Simulation summary

With r2SCAN meta-GGA, we obtain for Pt<sub>Pd</sub> in Pd<sub>12</sub>V (Im-3) (8.33% Pt doping) a density of states within about 0.4 eV of the Fermi energy of 1.171 states/eV per atom.

Calculations on Ru2GeSn (P4/mmm) with optB88-vdW yield a formation energy per atom of 0.1 eV atom⁻¹.

With DFT (PBEsol), we obtain for the (11-20) facet of GaHSiSr (P3m1) (film thickness 8.3 Å) a calculated bandgap of 0.5 eV.

With HSE06 hybrid DFT, we obtain for the (110) facet of CuPY (I4<sub>1</sub>md) (film thickness 5.5 Å) an electron affinity of 3.0 eV.